Computed values

K4SeSO6 (space group No. 156); GGA-PBEsol; static dielectric constant ε_0 11
ordered TiS1.5Te0.5 (space group No. 156); rVV10; elastic stiffness constant C33 44.21 GPa; elastic stiffness constant C44 4.81 GPa; Voigt-Reuss-Hill Poisson ratio ν_VRH 0.308
Er2O2S (space group P-3m1); SevenNet-0 (machine-learned potential); formation enthalpy -3.3 eV atom⁻¹
ScNiAl (space group No. 194); r²SCAN; ρ × λ parallel to the c axis 8.129 10⁻¹⁶ Ω m²
In6WO12 (space group No. 148), (0001) biaxial strain, ε = -3%; GGA-PBEsol; total energy per atom referenced to zero strain 18.83 meV per atom; mean in-plane normal stress in the tension-positive convention -8.489 GPa
ordered Mg0.5Cd0.5GeP1.5As0.5 (space group No. 1); GLLB-SC; conduction-band effective mass 0.14 mₑ
ordered Hg0.4Zn0.6S0.2Se0.8 (space group No. 160); r2SCAN+SOC; computed band gap 0.2 eV
Rb2Sc2F4BrCl3 (space group No. 107); r2SCAN+D3(BJ) (remark: doubtful); hole effective mass m_h* harmonically averaged over directions 2.017 mₑ
ordered Hf0.5Ti0.5Au (space group No. 99), at 10 gigapascals; r2SCAN+SOC; average DOS within approximately ±0.2 eV of the Fermi level 0.468 states/eV per atom; mean carrier speed at the Fermi energy 4.590 10⁵ m/s
Mo2RhIr (space group No. 47); GAM; average DOS within approximately ±0.2 eV of the Fermi level 0.548 states/eV per atom; mean carrier speed at the Fermi energy 5.371 10⁵ m/s
ordered Sc2Se1.5S0.5Te (space group No. 5); LDA; average volume per atom 25 Å3/atom
Ba2LaTaO6 (space group No. 12); GGA-PBEsol (remark: without LO-TO splitting); highest phonon wavenumber at q = 0 (without LO–TO splitting) 773 1/cm
Zr4PdZn (space group No. 123); PET-OMat-S (machine-learned potential); average volume per atom 20 Å3/atom
Al2S2Te (space group No. 109); HSE; computed lowest direct bandgap 3.710 eV
Li2SrTiO4 (space group No. 121); HSE; computed lowest direct bandgap 6.580 eV; hole effective mass m_h* harmonically averaged over directions 2.742 mₑ
Al2B2P3As (space group No. 156); HSE; computed lowest direct bandgap 0.996 eV